First-principles data

β-Si3N4 (0001) with surface densities of 6.0 nm⁻² for NH2 and 6.0 nm⁻² for NH, Hf atom (in C12H30HfN3; bonded to 3 N, and to 2 N of the surface) of the adsorbed product of the step N-H* + Hf(NEt2)4 → N-Hf(NEt2)3* + HNEt2, coverage 0.67 × 10¹⁴ cm⁻² / r2SCAN ΔSCF on r2SCAN+rVV10 geometries (remark: its lab check passed, but had no case like this; its calibration, in a metal, may not carry over; the product may have lower forms; less sure for a transition metal in a compound) / Hf 4f7/2 core ionization energy (relative to the vacuum level of the surface with no adsorbate, calibrated using one experimental peak): 19.33 eV